Simulation summary

r²SCAN+rVV10 gives H2 adsorbed on a full inhibitor layer of benzenethiol (bound by PhSH + OH* → C6H5S* + H2O; 2.7 per nm²) on amorphous Al2O3 with 7.2 OH per nm² (1.11 nm² cell) (remark: includes a surface proton's move; one patch of a glass that a learned potential made; the reference surface relaxed to a lower form; the slab has a lower form) a closest approach of the molecule's H to any surface Al atom of 2.43 angstrom and a total Bader charge of the adsorbed molecule of -0.01 e. r²SCAN with semicore states gives an O atom (bonded to 2 Ga and 2 Zn at 1.89 to 2.19 Å) in amorphous mixed oxide of indium, gallium and zinc in the atomic proportions 1:3:2 (no defects, quench #2) (remark: such values missed their lab check; a learned potential made the glass; the sign means little, as η is near 1) an oxygen-17 quadrupolar coupling C_Q of 2.95 MHz. LAK on r²SCAN geometries gives an O atom (bonded to 1 In, 1 Ga and 2 Zn; 3.60 Å from the defect) at interstitial H (charge +1; as a hydroxyl; nearest metals In at 2.5 Å, In at 2.6 Å, In at 2.7 Å, Zn at 2.9 Å and Ga at 3.2 Å) in underdense amorphous InGaZnO₄ of density 4.75 g/cm³ (remark: such values missed their lab check; a learned potential made the glass) an oxygen-17 quadrupolar coupling C_Q of 2.99 MHz. optB88-vdW//rev-vdW-DF2 gives Ru(CO)₄ on H-precovered Ru(0001) (9.8 H/nm²) (surface cell area 1.02 nm²) (remark: the same calculation in rev-vdW-DF2 missed its lab check on clean surfaces; it may split as it lands; an adsorbed state may be short-lived) an adsorption energy penalty vs. the clean surface (positive = weaker binding) of 0.57 eV. LAK on r²SCAN geometries gives the 60 In atoms in non-crystalline In-Zn oxide of metal composition In:Zn = 5:1 (no defects, quench #1) (remark: such values missed their lab check, which had only other elements; a learned potential made the glass) an absolute indium-115 quadrupolar coupling C_Q averaged over all indium atoms of 208 MHz, an average magnitude of C_Q(¹¹⁵In) for the 3 In atoms bonded to 4 O of 208 MHz, an average magnitude of C_Q(¹¹⁵In) for the 19 In atoms bonded to 5 O of 225 MHz and an average magnitude of C_Q(¹¹⁵In) for the 38 In atoms bonded to 6 O of 200 MHz. r²SCAN+rVV10 predicts that single Pt atom on suspended pristine graphene, 6% biaxial tension applied (adatom at its binding site) has a Pt Bader charge of 0.07 e, a local magnetic moment on the Pt atom from Hirshfeld partitioning of 0.00 μB, a total magnetization of 0 μB and a nearest-neighbour Pt–C distance of 2.05 angstrom. TASK on r²SCAN+rVV10 geometries gives a shorted capacitor of tetragonal (P4mm) PbTiO3 (001) between Pt(001) electrodes (17 cation planes thick, ending in TiO2, at -2% biaxial strain, fcc Pt strained to fit the film, abrupt single-domain model) (remark: not checked against measurements) an out-of-plane electric field E_film (negative if opposed to the polarization P) of 0.4 MV/cm. transition-state theory on optB88-vdW//r²SCAN+rVV10 gives methoxo(methyl)bis(methylcyclopentadienyl)hafnium adsorbed on amorphous SiO2 with 4.1 Si-CH3 per nm² (1.45 nm² cell, gas at 10 Pa) (remark: not checked against measurements; one patch of a glass that a learned potential made; the slab may have a lower form) a log10 θeq of the intact molecule at 250 °C, neglecting reactions of -6.0. r²SCAN+rVV10//rev-vdW-DF2 gives IrCl(CO)* → IrCl* + CO* on Al/Ir-terminated IrAl(110) (remark: the same calculation in rev-vdW-DF2 missed its lab check) an activation energy from the adsorbed reactant of 0.96 eV. rev-vdW-DF2 predicts that cyclo[CCHCHCHCH]* → cyclo[CCCHCHCH]* + H* on Mo(111) (remark: this method missed its lab check) has an activation energy from the adsorbed reactant of 0.36 eV. rev-vdW-DF2 predicts that W(110) with adsorbed SiH₂N(CH₃)₂ (remark: this method missed its lab check) has an E_form using CH₄, NH₃, SiH₄ and H₂ gases as references of -1.19 eV. r²SCAN with half a core hole predicts that an O atom (neighbours Ga at 1.85 Å (which has 4 O), In at 2.15 Å (6 O), In at 2.18 Å (6 O); 3.21 Å from the defect) at an O vacancy (charge 0; the missing O was bonded to 2 In and 1 Ga; nearest metals Ga at 1.6 Å, In at 1.9 Å, In at 2.6 Å, In at 3.5 Å and In at 3.7 Å) in amorphous mixed oxide of indium, gallium and zinc in the atomic proportions 3:1:1 (remark: such values missed their lab check; a learned potential made the glass; it may ionize in a larger cell) has an oxygen K-edge absorption threshold shift ΔE relative to the same atom in the absence of the defect of -0.42 eV and an O K-edge XANES centroid shift (same atom, with defect minus without) of 0.07 eV. RPBE predicts that C at the Σ11 (332)[1-10] symmetric tilt grain boundary in fcc Cu (one solute atom per 1.20 nm²) (remark: only its sign in r2SCAN was checked against measurements) has a Rice-Wang change in cleavage work per impurity atom (negative when embrittling), impurity at its minimum-energy site on either cleaved surface of 0.26 eV. rev-vdW-DF2 gives an ordered monolayer of the amine C4H11N (R-NH2 → RNH2*, R = butyl) on bare monoclinic ZrO2(-111) (2.25 molecules per nm², 1 per cell) (remark: this kind of calculation missed its lab check; such changes were mostly too negative) a vacuum level shift ΔE_vac on coating, excluding band bending of -1.35 eV. rev-vdW-DF2 gives a 3-atom Cu cluster on bare β-Si₃N₄(0001) (lowest-energy isomer identified, without surface reaction) (remark: the same calculation in r2SCAN+rVV10 missed its lab check; the surface is metastable, as it has a lower form) a cluster binding energy per atom vs. separated adatoms on the surface (positive = bound) of 0.18 eV, a dissociation energy for loss of one atom as an isolated adatom of 0.17 eV, a formation energy per atom with respect to bulk metal of 0.30 eV and a binding energy per atom relative to free atoms (positive = bound) of 3.30 eV. ωB97M-V//ωB97X-D3(BJ) predicts that the gas-phase ion-pair formation e⁻ + Hf(NMe2)2(OMe) → Hf(NMe2)(OMe)⁺ + NMe2⁻ + e⁻ (remark: not checked against measurements) has a 0 K thermochemical limit for the reaction of 9.18 eV. rev-vdW-DF2 gives the sublimation 2 WSF4(s) → W2F8S2(g) (chain structure, space group Pca21, 8 formula units per primitive cell) (remark: this method missed its lab check on differences between like compounds) a change in zero-point vibrational energy (ZPVE) upon sublimation of -1.3 kJ/mol. HSE06 ΔSCF on r²SCAN+rVV10 geometries predicts that a surface Si atom (bonded to H and 2 Si, and to C of the adsorbate; 1.6 Å below the adsorbate-free surface's top heavy atom) beside reacted acetylacetone (enol) (inserted into a surface Si-Si bond) on NH₂- and H-passivated Si(100)-2×1 (one of each per dimer, NH₂ lining one side of the row and H the other) (θ = 0.85 nm⁻²) (remark: other products may be lower) has a BE(Si 2p3/2) relative to E_vac of the surface prior to adsorption (single-line experimental calibration) of 103.90 eV and a Si 2p3/2 chemical shift referenced to the substrate's own Si 2p3/2 line of 0.54 eV. rev-vdW-DF2 predicts that Ge_N in free-standing monolayer h-BN (remark: depends on the cell's size; not checked against measurements) has a formation energy when neutral (from diamond-structure Ge and N2 gas) of 7.61 eV. HISS gives fluorine substituting for oxygen in amorphous indium zinc oxide with In:Zn = 2:1 (parent site O, CN = 4: Zn (2.09 Å), In (2.15, 2.17, 2.21 Å)) (remark: a learned potential made the glass; not checked against measurements; one site in one model) an energy change on filling the oxygen vacancy from ½F₂ (charge +2 before and +1 after, Fermi level at the conduction band edge, negative if favourable) of -5.36 eV. LAK on r²SCAN geometries predicts that a Zn atom (bonded to 4 O; 3.91 Å from the defect) at an O vacancy holding two H (charge +2; as one H on metal and a hydroxyl; the missing O was bonded to 2 In and 2 Zn; nearest metals Zn at 1.9 Å, In at 2.2 Å, In at 2.2 Å, Zn at 2.6 Å and Zn at 3.5 Å) in amorphous In-Ga-Zn oxide (In:Ga:Zn = 2:1:1) (remark: such values missed their lab check; a learned potential made the glass; the sign means little, as η is near 1) has a ⁶⁷Zn quadrupole coupling C_Q (eQV_zz/h) of -17.0 MHz. rev-vdW-DF2 predicts that the loss of one H atom from adsorbed CHCHCHCHCH to the Co(0001) surface, leaving CHCHCHCHC* and H* (remark: not checked against measurements) has a reaction energy E_rxn, non-interacting separate adsorbates of -0.18 eV. r²SCAN+rVV10 with spin–orbit coupling predicts that a missing Sn atom in free-standing puckered monolayer SnSe (remark: such values missed their lab check) has a transition level (0/2-) above Ev of 0.45 eV, a transition level (0/2-) below Ec of 0.85 eV and a (0/-2) transition level referenced to vacuum of -4.20 eV. PBEsol predicts that Ni diffusing interstitially in hexagonal La₂O₃ (path: the lowest for long-range travel within one plane, charge 0) (remark: not checked against measurements) has a lowest principal component of the activation elastic dipole tensor, transition state minus the orientation average of the ground state (positive if the crystal expands) of -8.6 eV, an intermediate principal value of the saddle-point elastic dipole tensor relative to the orientation-averaged ground state (positive = expansive) of -7.1 eV and a largest principal value of the saddle-point elastic dipole tensor relative to the orientationally averaged ground-state dipole tensor (positive for lattice expansion) of 1.7 eV.